Computed values

Task: estimate the HISS result for interstitial H near the interface of nitrided SiO2 on 4H-SiC(11-20) (distance to interface 2 = 1.5 Å, in a-SiO2, CN(N) = 1 at q = +1, CN(Si) = 1 at q = -1) (remark: one site in one model; one charge is only metastable; the defect moves or rebonds away from this site; its depth differs with its charge; the same calculation in HSE06 missed its lab check).
Answer: thermodynamic transition level ε(+1/0) relative to the 4H-SiC valence band maximum 3.89 eV